{"formula": "La3Ni2Sn7", "sg": "Cmmm", "case": "-1.6% uniaxial strain along [010]", "xc": "DFT-PBEsol", "remark": "doubtful", "energy relative to the unstrained structure [meV per atom]": 2.489}
{"formula": "Ga2In3AsSb4", "sg": "R3m, No. 160", "case": "biaxial ε∥ = +1%, (0001) plane", "xc": "PET-OMAD-S (machine-learned potential)", "energy relative to the unstrained structure [meV per atom]": 1.709, "avg. in-plane stress (+ = tension) [GPa]": 0.890}
{"formula": "FeUS3", "sg": "Cmcm, No. 63", "case": "+1.6% uniaxial strain parallel to [001]", "xc": "SevenNet-l3i5 (machine-learned potential)", "energy relative to the unstrained structure [meV per atom]": 1.418, "tension-positive uniaxial stress [GPa]": 1.658}
{"formula": "lapieite (NiCuSbS3)", "case": "biaxial ε∥ = -0.5%, (001) plane", "xc": "SevenNet-l3i5+D3(BJ) (machine-learned potential)", "remark": "doubtful: it relaxed to a cell whose proportions differ from the given one's by over 8%", "energy relative to the unstrained structure [meV per atom]": 0.186, "avg. in-plane stress (+ = tension) [GPa]": -0.331}